DFT results

HgZn2S3 [Fdd2] by r2SCAN+rVV10 => magnetization M 0.00 μB per atom